First-principles data

Formula; Symmetry; Case; lab value; Method; Remark; Result
Co₂PtPd; P4/nmm, #129; -; -; HSE; -; "density of states within about 0.2 eV of the Fermi level 0.300 states/eV per atom; spin polarisation near the Fermi level -23.17 %; largest spin moment on one atom 2.355 μB"
MnGeO3; C2/c; (001) surface, 10.3 Å film; -; HISS; not the ground state; ionization potential 6.72 eV
orthorhombic BaSi₂; Pnma, #62; Cs-for-Ba substitution (Cs_Ba) (11-fold site), 12.5% Cs; "undoped BaSi2 (orthorhombic, BaSi2 type, Pnma): band gap 1.3 eV (300 K, indirect; one of two listed values)"; optB88-vdW; -; "computed widest gap near the Fermi level 0.955 eV; computed gap between filled and empty levels 0.000 eV"
La₂AgCu; -; (110) slab, about 8 Å thick; -; GGA-PBEsol; -; "lattice constant a 5.219 Å; lattice constant b 7.207 Å; mean distance to the nearest neighbour 3.047 Å; height between the outermost atoms 5.231 Å"
(100)-oriented BaCu₂Sb₂ surface; P4/nmm, #129; 6.9 Å film; -; PET-MAD-S 1.6 (machine-learned potential); -; surface energy 0.63 J/m²
La₅NS₄; C2/m, #12; Zr-for-La substitution (Zr_La) (site 2 of 3), 1 in 15; -; r²SCAN; -; substitution energy 1.08 eV
(112̄0)-oriented Co₄Pt₂Cu surface; R3̄m, #166; 5.2 Å film; -; EAM (force field); -; surface energy 2.41 J/m²
TaNi2Si2; Fmmm; -; -; HISS; -; computed band gap 0.00 eV
In₅Ga₃Te₄Se₄; Cm, #8; isolated sheet, 2 layers; -; r²SCAN+D3(BJ); doubtful; electron affinity 4.24 eV
SrMg₅; P4/mmm, #123; Zr-for-Sr substitution (Zr_Sr), 1 in 9; -; r²SCAN; -; "lattice constant a 3.581 Å; lattice constant c 12.19 Å; mean distance from the doped site to its 12 nearest neighbours 3.424 Å; change in volume per atom -2.301 %"
YPt₂GaSi; P4/nmm, #129; -; -; GGA-PBEsol; -; "elastic constant C33 220.2 GPa; elastic constant C44 58.63 GPa; Poisson's ratio (Hill average) 0.398; longitudinal speed of sound in a polycrystal 4.264 km/s; transverse speed of sound in a polycrystal 1.758 km/s; elastic Debye temperature 228.4 K"
Zr₅Cu₃; P4/mmm, #123; neutral H interstitial (Hᵢ), 32-atom cell; -; GGA-PBEsol; doubtful: the cells may differ in a second way, such as a distortion that only some of them made, so their differences needn't come from the stated change; density of states within about 0.4 eV of the Fermi level 0.800 states/eV per atom
(100)-oriented Th₂Pd₂In surface; P4/mbm, #127; 15.6 Å film; -; HSE03; -; computed band gap 0.00 eV
(010)-oriented Sr₂Pt₂InSn₃ surface; Cm, #8; 11.1 Å film; -; r²SCAN; -; density of states within about 0.2 eV of the Fermi level 0.414 states/eV per atom
BaLaNSe; Pca2₁, #29; -; -; PET-OMat-S (machine-learned potential); -; volume 30.9 Å³ per atom
HfTi2Te6; -; Bi substituting for Ti in a sheet, 1 in 8; -; GGA-PBEsol; -; work function 4.86 eV
(110)-oriented V₃SiC surface; Cmcm, #63; 5.8 Å film; -; r²SCAN; -; "mean distance to the nearest neighbour 2.034 Å; distance between the film's outermost nuclei 4.977 Å; shortest distance between two atoms 1.897 Å"
Pd6AgSb; P4/mmm; neutral Ag vacancy, 32-atom cell; -; GGA-PBEsol; -; density of states within about 0.4 eV of the Fermi level 0.836 states/eV per atom
K3YCl6; R-3; -; -; PBEsol0; -; "computed widest gap near the Fermi level 7.397 eV; computed gap between filled and empty levels 7.397 eV"
(112̄0)-oriented RbCdInCl₆ surface; P312, #149; 10.0 Å film; -; GGA-PBEsol; -; electron affinity 4.17 eV
Ca2Pd3; Cmce; (110) surface, 4.7 Å film; -; GGA-PBEsol; -; surface energy 1.25 J/m²
KCrO₂; C2/m, #12; Pt-for-Cr substitution (Pt_Cr), 1 in 8; -; revM11; doubtful: the run may have ended in a false, metastable or unconverged electronic or spin state; net spin moment of the cell 2 μB
La₈Ru₃Pt₂; P1̄, #2; neutral Pt antisite on the La site (Pt_La) (next to 2 Pt and 2 Ru), 26-atom cell, from the pure elements; -; r²SCAN+SOC; doubtful: it includes the strain energy of another functional's geometry; formation energy 0.71 eV
Ni2AuCu; P4mm; (110) surface, 5.7 Å film; -; HSEsol; doubtful: it includes the strain energy of another functional's geometry; surface energy 1.22 J/m²